DFT results

r2SCAN predicts that Ni4 Si4 U3 (space group No. 71) has a ΔEf of -0.60 eV per atom. PBEsol predicts that C2 Cr1 Ti1 (space group No. 166) has a net magnetization of 0.00 μB/atom. r2SCAN predicts that wurtzite-derived Zn3MoN4 has a ΔEf of -0.36 eV per atom. r2SCAN+rVV10 gives Pb4GeTe5 (space group R-3m) a bulk modulus K of 46 GPa. r2SCAN predicts that Ge17 N18 V1 Zr36 (space group No. 187) has a bulk modulus K of 163 GPa. r2SCAN gives the (102) surface of AgCuSe2 (space group P21/c) a surface energy of 0.23 J/m². HSE06 with spin-orbit coupling where it matters, at 300 K predicts that SrAl4O7 (space group C2/c) has an electron density-of-states effective mass (HSE06) of 0.43 m_e. r2SCAN+rVV10 predicts that TaPdPt2 (space group Pmmn) has an atomic volume of 15.3 Å³ per atom. HSE06+D3 predicts that As1 Se3 Tl1 (space group No. 4) has a calculated lowest direct bandgap of 1.65 eV, a calculated SOC-corrected band gap of 1.54 eV, a D_calc of 6.12 g/cm3 and an E_hull (compound itself excluded from the hull) of 16 meV per atom. r2SCAN gives Cu7 Nb6(10-14) (space group No. 166) a surface energy of 2.31 J/m². HSE06 predicts that HfOS (hafnium oxysulfide) (space group No. 198) has a net magnetization of 0.00 μB/atom. r2SCAN+rVV10 predicts that Mg2Cd3Se5 (space group Cmc21) has a ΔEf of -1.01 eV per atom. r2SCAN gives the (110) surface of HoPt7 (space group Fm-3m) a work function of 4.70 eV. r2SCAN+U gives the neutral oxygen vacancy in As1 Bi1 Co1 O5 (space group No. 2) (under oxygen-rich conditions) a defect formation energy of 2.66 eV. r2SCAN predicts that Sr3Ag4Ge4 (space group Immm) has a D_calc of 6.23 g/cm3, an E_hull (compound itself excluded from the hull) of 49 meV per atom, a cohesive energy (E_coh) of 3.36 eV per atom and a Fermi-level density of states of 0.39 per eV per atom. RPBE predicts that the (001) surface of YPd5Te (space group P4/mmm) (remark: on (001), next to Pd) has an activation barrier Ea for dissociating gaseous H2 on the surface, calculated with the RPBE functional of 0.67 eV, a DFT-RPBE transition state energy for dissociative chemisorption of H2 of 0.67 eV and a RPBE energy of H2 fragments coadsorbed on neighboring sites of 0.39 eV.